Computed values

bare AlN(10-10), ordered monolayer of the phosphonic acid C18H39O3P (R-PO(OH)2 → RPO3H* + H*, R = octadecyl, H* on a surface anion), 2.59 molecules per nm², 2 per cell by rev-vdW-DF2 (remark: this kind of calculation missed its lab check; such tilts were far too large; protons moved, so the layer isn't quite the equation's product) -> mean tilt angle θ of the tails relative to the surface normal 62.5 deg
N on As's site with added H near the interface of Al2O3 on As-terminated In0.5Ga0.5As(001), depth 3.8 Å in the In$_{0.5}$Ga$_{0.5}$As, upper As-terminated (001) face against Al$_2$O$_3$, interface 1 by r2SCAN (remark: one site in one model; not checked against measurements) -> reaction energy ΔE of passivation by atom exchange with H$_2$ molecules, for a Fermi level in the middle of the In$_{0.5}$Ga$_{0.5}$As band gap (ΔE < 0 if exothermic) -0.57 eV
SeZn, $\mathrm{Vac_{Zn}}$ defect, ground-state configuration in each charge state by DD-r2SCAN (remark: not checked against measurements) -> algebraically smallest eigenvalue of P$_{ij}$, the elastic dipole tensor, in the 0 charge state (positive if the crystal expands) -4.3 eV, intermediate eigenvalue of the elastic dipole tensor in charge state 0 (positive for lattice expansion) 1.3 eV, largest eigenvalue of the defect force-dipole tensor at charge 0 (positive when the defect expands the lattice) 3.4 eV
Si$_{0.5}$Ge$_{0.5}$(100)(2×1) with one H at each end of every dimer, after taking up 2.4 × 10¹⁴ HCl/cm², recoil ejection of H from the surface, H knocked outward at 0° to the surface normal, starting 1.84 Å below the highest atom, 1 H-Ge bond to the substrate, 1.22 nm² supercell at 0 K by r2SCAN molecular dynamics (remark: not checked against measurements) -> outward kinetic energy of the emitted hydrogen atom far from the surface, estimated for a recoil of 3.322 eV 0.09 eV, outward kinetic energy of the emitted hydrogen atom far from the surface, estimated for a recoil of 4.742 eV 1.53 eV
Mo(110) with one threefold-site O atom per two top-layer Mo atoms (2×1 periodicity), surface Mo atom (bonded to O, H and 10 Mo; 1.2 Å below the adsorbate-free surface's top heavy atom) beside the adsorbed product of the step SiH3(NiPr2) → SiH3* + NiPr2*, coverage = 0.89/nm2 by r2SCAN+rVV10 (remark: the product may have lower forms) -> r(Mo-O) 2.07 Å, r(Mo-H) 2.07 Å, smallest bonded Mo–Mo distance 2.62 Å, d$_{max}$(Mo–Mo) 3.16 Å
In$_2$O$_3$ (amorphous), O atom (bonded to 4 In; 2.64 Å from the defect) at interstitial H (charge +1; as a hydroxyl; nearest metals In at 2.6 Å, In at 2.6 Å, In at 2.6 Å, In at 2.7 Å and In at 2.8 Å) by LAK on r2SCAN geometries (remark: such values missed their lab check; a learned potential made the glass; the sign means little, as η is near 1) -> ¹⁷O C_Q -1.94 MHz
HfS2 (space group P-3m1), 1T polytype, in tension along [2-1-10], other stresses relaxed by r2SCAN+rVV10 (remark: past the first instability in r2SCAN+rVV10) -> gap between the layers (at 25.6% tensile strain) 2.470 Å
HfSiO4 (space group I41/amd), B on Si's site next to Si on Hf's site, charge -2, spin 1/2, about Cs symmetry, nucleus: O with 2 Si at 1.63 to 1.80 Å and 1 Hf at 2.38 Å, 1.8 Å from the atom with the most spin by HSE06 -> p-projected spin magnetization within the atom's PAW sphere 0.032 electrons
the gas-phase dissociative electron attachment e⁻ + VPhCl3 → VPhCl2⁻ + Cl by r2SCAN-D4//ωB97X-D3(BJ) (remark: not checked against measurements) -> thermochemical threshold at 0 K 1.51 eV
amorphous In-Ga-Zn oxide (In:Ga:Zn = 1:1:2), O atom (bonded to 1 Ga and 2 Zn at 1.84 to 1.97 Å), defect-free, quenched sample 7 by HSE06 on r2SCAN geometries (remark: such values missed their lab check; a learned potential made the glass) -> ¹⁷O C_Q 5.18 MHz
all-amorphous Al$_2$O$_3$-on-InGaZn$_4$O$_7$ stack, added O atom (bonded to 2 Al at 1.78 to 1.84 Å and 1 In at 2.12 Å; 0.3 Å into the amorphous Al2O3 from the interface) at interstitial O (charge -2; 0.3 Å into the amorphous Al2O3 from the interface) in a stack by HSE06 ΔSCF (remark: atoms' shifts narrowly missed their lab check; one small model of the interface; includes a wider rearrangement of the stack; atoms move off their sites) -> O 1s XPS peak shift toward higher binding energy from the average position inside the amorphous Al$_2$O$_3$ before the defect is introduced -0.31 eV
the reaction HCOOH* → HCOO* + H* on Ru(10-15) precovered with 1.2 chd per nm², 1.69 nm² cell, chd: 1,3-cyclohexadiene by rev-vdW-DF2 (remark: not checked against measurements) -> energy change of the surface reaction, each species adsorbed on its own -1.27 eV